DFT results

- clean Ru(0001), reaction [C6H13S]* + Ru(tmm)(CO)3 → [C6H13S]Ru(tmm)(CO)2* + CO (Ru(tmm)(CO)3 = tricarbonyl(trimethylenemethane)ruthenium) at a full inhibitor layer of hexanethiol (bound by HexSH → C6H13S* + ½ H2; 5.7 per nm²), 1.57 nm² cell: r2SCAN+rVV10 (remark: not checked against measurements; a higher saddle may lie on the way; from a constrained structure, not a true saddle) transition-state energy referenced to the reactants at infinite separation 2.10 eV, transition-state energy relative to the adsorbed state 2.42 eV
- bare a-InGaZnO4 surface, surface Zn atom (bonded to 4 O; 1.4 Å below the adsorbate-free surface's top heavy atom) beside reacted SiH2I2 (split into H2ISi (on O) and I (on Zn)), coverage 0.86 per nm²: HSE06 ΔSCF on r2SCAN+rVV10 geometries (remark: its lab check passed, but had no case like this; one small patch, and a learned potential made the glass; other products may be lower) Zn 2p3/2 chemical shift referenced to the substrate's own Zn 2p3/2 line 0.16 eV
- wurtzite GaN with 16.7% Lu on the cation sublattice, (0001) film at -3% biaxial strain, one quasi-random Ga40Lu8N48 cell, lowest unconstrained path found for polarization reversal in 48 formula units: DFT-PBEsol (remark: not checked against measurements) ferroelectric switching barrier 104.9 meV per formula unit
- surface reaction Mo(OH)N(ads) → MoON(ads) + H(ads) on the Mo/N-terminated (001) plane of β-Mo2N: RPBE//rev-vdW-DF2 (remark: this method puts whole depositions too far uphill) ΔEr (each adsorbed species calculated separately) -0.05 eV